1. tetragonal ScNiRh2B (space group P4/mmm, no. 123): DFT-r2SCAN incompressibility 203 GPa
2. NaC6 (space group P6/mmm): DFT-r2SCAN incompressibility 128 GPa
3. monoclinic NaCa3AlAs2Se2 (space group P21/c, no. 14): r2SCAN+rVV10 incompressibility 51 GPa
4. BaSrIrTaO6 (space group F-43m): DFT-r2SCAN incompressibility 193 GPa
5. orthorhombic Ti3Ru6AlSi2 (space group Fddd, no. 70): DFT-r2SCAN incompressibility 252 GPa
6. monoclinic Ba4Hf3O8(O2)2 (space group C2/m, no. 12): r2SCAN+rVV10 incompressibility 129 GPa
7. hexagonal Y3O2 (space group P63/mmc, no. 194): DFT-r2SCAN incompressibility 74 GPa
8. orthorhombic Ba2AlSbTe2 (space group Pnma, no. 62): r2SCAN+rVV10 incompressibility 33 GPa
9. tetragonal Ca3SnTe4 (space group I4/mmm, no. 139): r2SCAN+rVV10 incompressibility 43 GPa
10. Y2CdSe4 (space group Cmc21): r2SCAN+rVV10 incompressibility 68 GPa
11. rhombohedral HoZnPO (space group R-3m, no. 166): r2SCAN+rVV10 incompressibility 116 GPa
12. tetragonal BaLaYSnOS (space group P4/nmm, no. 129): r2SCAN+rVV10 incompressibility 62 GPa